La2NiAg (P2_1/m), neutral silver-on-lanthanum antisite defect (Ag_La) (next to 3 Ag and 4 Ni), 32-atom simulation cell, with respect to the elemental phases
functional: hybrid DFT (HSE06)
remark: doubtful: it includes the strain energy of another functional's geometry
ΔE_f: 0.8 eV

MnAl5(10-10) surface (P-62m), 4.0 Å thick film
functional: hybrid DFT (HSE06)
magnetic moment per atom: 0.6 μ_B/atom

Mo3VS6Se2 (P-6m2), neutral vacant selenium site (Va_Se), 36-atom simulation cell, with respect to the elemental phases
functional: rVV10
ΔE_f: 1.1 eV

Ir4Pt5 (I4/mmm), neutral vacant platinum site (Va_Pt) (next to 6 Ir and 6 Pt), simulation box of 27 atoms
functional: MS0
density of states within about 0.4 eV of the Fermi energy: 1.257 states/eV per atom